First-principles data

* ScNi2 (Fd-3m): anisotropic Eliashberg theory in r2SCAN anisotropic Eliashberg Tc (r2SCAN, with any spin-orbit correction) 0.0 K
* Zn3Ga2Se6 (C2), temperature: 300, grain: 20: r²SCAN c-axis lattice thermal conductivity at 300 K from the Boltzmann transport equation with r2SCAN 7.41 W m⁻¹ K⁻¹
* CrFe11Si4 (R-3m): r²SCAN modulus of rigidity 74 GPa, modulus of elasticity 196 GPa
* V6AlGe (Pm-3): r²SCAN volume 13.5 Å^3/atom
* NiTiTeO6 (P312): r2SCAN+U ΔEf -1.85 eV per atom
* BiSnSbO6 (P312): G0W0@r2SCAN (with r2SCAN's spin-orbit coupling added) theoretical smallest direct gap from G0W0 with spin-orbit coupling 3.81 eV, smallest vertical gap minus band gap by single-shot GW including spin-orbit effects 0.24 eV
* Pd2SnBi (Pmmn): r2SCAN+rVV10 total magnetic moment per atom 0.00 Bohr magnetons per atom
* CaMg4Ga2 (P42/mnm): anisotropic Eliashberg theory in r2SCAN anisotropic Eliashberg Tc (r2SCAN, with any spin-orbit correction) 1.7 K